Simulation summary

Rb2Cu3O4 (C2/m) by r2SCAN+U => ΔHf -1.0 eV/atom
RePtAg (R-3m) by r2SCAN => ΔHf -0.1 eV/atom
BaLaIrH6Te (P2/m) by r2SCAN => ΔHf -0.9 eV/atom
NbS2I2 (C2/m) by r2SCAN+D4 => ΔHf -0.8 eV/atom
Mn3FeCo4Sb2 (I4/mmm) by r2SCAN => ΔHf -0.2 eV/atom
CaScSb (P4/nmm) by PBEsol => ΔHf -0.9 eV/atom
LiRhAl2 (Cmme) by r2SCAN => ΔHf -0.7 eV/atom
BaThSb2 (R-3m) by r2SCAN+rVV10 => ΔHf -1.3 eV/atom